First-principles data

HSE06 on r2SCAN+rVV10 geometries gives Dy-substituted wurtzite GaN (25% cation-site substitution) (fully relaxed, one Ga36Dy12N48 SQS, lowest unconstrained polarization switching pathway found for 48 f.u.) (remark: 4f levels left out) a calculated band gap (at the transition state) of 2.63 eV.
r2SCAN+rVV10 predicts that Ge-doped rutile TiO2 (1 Ge replacing Ti in 8 formula units) (epitaxial (110) film fully strained on RuO2, monoclinic Cm phase) (remark: not checked against measurements; for one orientation of the dopants) has a calculated band gap of 2.27 eV.
G0W0@PBEsol on r2SCAN+rVV10 geometries gives anatase TiO2 ((001) film clamped to the lattice of CaRuO3, space group I41/amd) (remark: not checked against measurements) a calculated band gap of 3.78 eV.
HSE06 on r2SCAN+rVV10 geometries predicts that polar orthorhombic (Pca21) HfO2 with Al on 6.25% of the cation sites and compensating vacancies on 1.56% of the O sites (clamped to the polar phase's (111) plane at +3% biaxial strain, in its own lowest orientation, one quasi-random Hf30Al2O63 cell) (remark: not checked against measurements; the best-oriented polar phase is strongly distorted) has a calculated band gap (counting any defect levels) of 5.43 eV.
HSE06 on r2SCAN+rVV10 geometries predicts that non-polar orthorhombic (Pbcn) HfO2 (clamped to the polar phase's (001) plane at +1% biaxial strain, in its own lowest orientation) (remark: not checked against measurements) has a calculated band gap of 6.28 eV.
PBEsol predicts that the tetragonal (P42/nmc) phase of Hf0.5Zr0.5O2 doped with Ca on 3.12% of cation sites, with 1.56% of the O sites vacant for charge compensation (in-plane lattice fixed to the polar phase's (111) plane at +1% biaxial strain, most stable orientation of this phase, one Zr16Hf15CaO63 special quasirandom structure) (remark: not checked against measurements; the tetragonal cell is distorted, and is tetragonal only on average) has a calculated band gap (counting any defect levels) of 4.01 eV.
HSE06 on r2SCAN+rVV10 geometries gives α-PbO2-type TiO2 with 2 B for Ti and 1 O vacancy in 12 formula units (lowest arrangement found, stress-free, space group P1) (remark: not checked against measurements; the α-PbO2-type cell's phonons weren't tested) a calculated band gap of 4.34 eV.
HSE06 on r2SCAN+rVV10 geometries predicts that Lu-substituted wurtzite AlN (8.33% cation-site substitution) ((0001) layer, -2% biaxial strain, one quasi-random Al44Lu4N48 structure, lowest polarization-inversion path found with no constraint on the path, 48 formula units) has a calculated band gap (at the transition state) of 4.85 eV.